Simulation summary

## tetragonal Cs2PoCl2Br4 (I4/mmm)
SCAN+rVV10 results
electron band mass: 0.57 m_0